Crystal & Space group & Method & Result \\
\hline
tetragonal HfZrCB & P4/mmm, no. 123 & r²SCAN & density 8.996 g/cm3; mean nearest-neighbour distance 2.375 angstrom; lattice constant a 3.372 angstrom; c 4.749 angstrom; mean B-site bond distance (CN = 6) 2.381 angstrom \\
trigonal Ga$_2$AlNSb$_2$ & P3m1, no. 156 & r²SCAN & density 5.089 g/cm3; mean nearest-neighbour distance 2.318 angstrom; lattice constant a 4.002 angstrom; c 9.972 angstrom; mean N-site bond distance (CN = 4) 2.246 angstrom \\
monoclinic AcLaTl$_2$S$_4$ & P2/m, no. 10 & HSE & density 6.146 g/cm3; mean nearest-neighbour distance 3.024 angstrom; lattice constant a 7.534 angstrom; lattice parameter b 4.348 angstrom; c 7.858 angstrom; interaxial angle β in the conventional cell 108.6 degrees \\
tetragonal HgSnN$_2$ & I$\bar{4}$2d, no. 122 & r²SCAN & density 8.955 g/cm3; mean nearest-neighbour distance 2.131 angstrom; lattice constant a 5.141 angstrom; c 9.747 angstrom; mean Hg-site bond distance (CN = 4) 2.324 angstrom \\
rhombohedral CrPdFe$_3$Ni & R3m, no. 160 & r²SCAN & density 8.098 g/cm3; mean nearest-neighbour distance 2.512 angstrom; lattice constant a 4.844 angstrom; c 11.65 angstrom; average distance from Ni to its 6 nearest neighbors 2.392 angstrom; average distance from Fe to its 6 nearest neighbors 2.412 angstrom \\
rhombohedral Ag$_2$TeI$_6$ & R$\bar{3}$, no. 148 & HSE06+D3 & density 5.548 g/cm3; mean nearest-neighbour distance 2.950 angstrom; lattice constant a 7.444 angstrom; c 20.67 angstrom; mean Ag-site bond distance (CN = 3) 2.985 angstrom \\
monoclinic Ag$_2$HgSiSTe$_3$ & Cm, no. 8 & r²SCAN & density 6.069 g/cm3; mean nearest-neighbour distance 2.461 angstrom; lattice constant a 9.057 angstrom; lattice parameter b 8.686 angstrom; c 7.409 angstrom; interaxial angle β in the conventional cell 126.2 degrees \\
Sr2CoCu & R3m & GGA-PBEsol & density 4.382 g/cm3; mean nearest-neighbour distance 2.718 angstrom; lattice constant a 4.089 angstrom; c 23.38 angstrom; mean Co-site bond distance (CN = 3) 2.361 angstrom \\
orthorhombic K$_2$AuAs & Cmcm, no. 63 & r²SCAN & density 4.930 g/cm3; mean nearest-neighbour distance 2.933 angstrom; lattice constant a 9.946 angstrom; lattice parameter b 7.585 angstrom; c 6.253 angstrom; mean K-site bond distance (CN = 15) 3.710 angstrom \\
CaNiAg & Imma & r²SCAN & density 6.254 g/cm3; mean nearest-neighbour distance 2.779 angstrom; lattice constant a 5.305 angstrom; lattice parameter b 5.572 angstrom; c 7.424 angstrom; mean Ni-site bond distance (CN = 6) 2.666 angstrom \\
monoclinic Ba$_2$AlGeP & P2$_1$/m, no. 11 & r²SCAN & density 4.392 g/cm3; mean nearest-neighbour distance 2.776 angstrom; lattice constant a 7.184 angstrom; lattice parameter b 4.585 angstrom; c 9.338 angstrom; interaxial angle β in the conventional cell 94.95 degrees \\
tetragonal Cs$_2$MnI$_5$Br & I4mm, no. 107 & r²SCAN & density 4.621 g/cm3; mean nearest-neighbour distance 2.961 angstrom; lattice constant a 8.020 angstrom; c 11.56 angstrom; mean Cs-site bond distance (CN = 12) 4.041 angstrom \\
NbW5 & P-3m1 & r²SCAN & density 17.30 g/cm3; mean nearest-neighbour distance 2.751 angstrom; lattice constant a 4.508 angstrom; c 5.520 angstrom; mean Nb-site bond distance (CN = 8) 2.763 angstrom \\
trigonal Fr$_2$ZnCdI$_6$ & P$\bar{3}$m1, no. 164 & r²SCAN & density 5.355 g/cm3; mean nearest-neighbour distance 3.154 angstrom; lattice constant a 8.347 angstrom; c 7.120 angstrom; mean Cd-site bond distance (CN = 6) 2.987 angstrom \\
rhombohedral Pb$_2$STe & R$\bar{3}$m, no. 166 & GGA-PBEsol & density 8.131 g/cm3; mean nearest-neighbour distance 3.033 angstrom; lattice constant a 4.363 angstrom; c 21.34 angstrom; mean Pb-site bond distance (CN = 6) 3.087 angstrom \\
tetragonal SrHg$_2$In$_2$ & I4/mmm, no. 139 & r²SCAN & density 8.782 g/cm3; mean nearest-neighbour distance 2.994 angstrom; lattice constant a 4.589 angstrom; c 12.90 angstrom; mean In-site bond distance (CN = 4) 2.937 angstrom \\
Cu2SiS2Se & Imm2 & r²SCAN & density 4.455 g/cm3; mean nearest-neighbour distance 2.207 angstrom; lattice constant a 3.745 angstrom; lattice parameter b 11.05 angstrom; c 5.370 angstrom; mean Si-site bond distance (CN = 4) 2.246 angstrom \\
cubic HfMo$_3$N$_4$ & Pm$\bar{3}$m, no. 221 & r²SCAN & density 10.34 g/cm3; mean nearest-neighbour distance 2.189 angstrom; lattice constant a 4.378 angstrom; mean Mo-site bond distance (CN = 6) 2.189 angstrom \\
monoclinic Ba$_5$SrO$_2$Se$_4$ & C2/m, no. 12 & HSE & density 5.047 g/cm3; mean nearest-neighbour distance 2.916 angstrom; lattice constant a 22.82 angstrom; lattice parameter b 4.258 angstrom; c 8.012 angstrom; interaxial angle β in the conventional cell 108.4 degrees \\
cubic Sr$_2$AuP & Fm$\bar{3}$m, no. 225 & r²SCAN & density 6.304 g/cm3; mean nearest-neighbour distance 3.255 angstrom; lattice constant a 7.517 angstrom; mean P-site bond distance (CN = 8) 3.255 angstrom \\
rhombohedral Pb$_2$BiNbO$_6$ & R3, no. 146 & r²SCAN+rVV10 & density 8.609 g/cm3; mean nearest-neighbour distance 2.121 angstrom; lattice constant a 5.933 angstrom; c 15.42 angstrom; mean Pb-site bond distance (CN = 3) 2.409 angstrom \\
tetragonal Sr$_4$PtAu & P4/mmm, no. 123 & r²SCAN & density 5.865 g/cm3; mean nearest-neighbour distance 3.223 angstrom; lattice constant a 5.290 angstrom; c 7.512 angstrom; mean Pt-site bond distance (CN = 8) 3.212 angstrom \\
hexagonal TiAlSi & P$\bar{6}$2m, no. 189 & r²SCAN & density 3.813 g/cm3; mean nearest-neighbour distance 2.504 angstrom; lattice constant a 6.605 angstrom; c 3.560 angstrom; mean Ti-site bond distance (CN = 11) 2.796 angstrom \\
rhombohedral CdB & R$\bar{3}$m, no. 166 & r²SCAN & density 7.446 g/cm3; mean nearest-neighbour distance 2.256 angstrom; lattice constant a 3.143 angstrom; c 19.28 angstrom; mean Cd-site bond distance (CN = 6) 2.699 angstrom \\